Formula, Symmetry, Method, Remark, net spin moment [μ_B/atom]
cubic In2Ge2O7, -, r2SCANh, -, 0.00
CaPtF6, "R-3, rhombohedral", optB86b-vdW, -, 0.00
Cu3Mg2SbO6, "R-3c, rhombohedral", r2SCAN, -, 0.00
HoCrTeO6, "P-31c, trigonal", r2SCAN+U+rVV10, 4f moments left out, 0.00
Sc4SiTe3, "P2/c, monoclinic", r2SCAN, -, 0.00
Fe5B2, "Cmmm, orthorhombic", r2SCAN+rVV10, -, 1.73
GaGeO3, C2/c, r2SCAN, -, 0.00
Sc3Se3S, I4132, r2SCAN, -, 0.00
Ga3S4, P-43m, r2SCAN+rVV10, -, 0.00
Y2ZnAl3, R-3m, r2SCAN, -, 0.00
Hf3Ti7Ga3Sb3, P-62m, r2SCAN, -, 0.00
SrNi5P2, "R-3m, rhombohedral", r2SCAN, the magnetic order is undecided, 0.07
Ti3Nb2C4, C2/m, r2SCAN, -, 0.00
Ca2Zr3O8, "C2/m, monoclinic", r2SCAN, -, 0.00
B2 ZrZn, -, r2SCAN+rVV10, -, 0.00
ScRu6P4, "P-6m2, hexagonal", r2SCAN, -, 0.00
ScAu2, I4/mmm, r2SCAN, -, 0.00
Ba2TmNbO6, "Fm-3m, cubic", r2SCAN, 4f moments left out, 0.00
Sc4GeS2, "Cmcm, orthorhombic", r2SCAN+rVV10, -, 0.00
TbCoSi2, "Cmcm, orthorhombic", r2SCAN, 4f moments left out, 0.00
Mg5SbI4, "I4/m, tetragonal", r2SCAN+rVV10, -, 0.00
La2Sc2O, "P4/mmm, tetragonal", r2SCAN+rVV10, -, 0.00
Mg5Au4Bi, P4/mmm, r2SCAN, -, 0.00
Hf2GaN, "P6_3/mmc, hexagonal", r2SCAN, -, 0.00
BaW2O6, C2/m, r2SCANh, -, 0.00
Zr3InC2 MAX phase, -, r2SCAN, -, 0.00
rocksalt KBr, "Fm-3m, cubic", r2SCAN+rVV10, -, 0.00
Dy2CF2, "P-3m1, trigonal", r2SCAN+rVV10, 4f moments left out, 0.00
CaNiSi2O6, C2/c, r2SCAN+U, -, 0.00
Cd4Al6O12S, I-43m, r2SCAN, -, 0.00
orthorhombic Ba2TmCu3O7, -, PBEsol, 4f moments left out, 0.00
BiIn3Te2, "I4/mmm, tetragonal", r2SCAN+rVV10, -, 0.00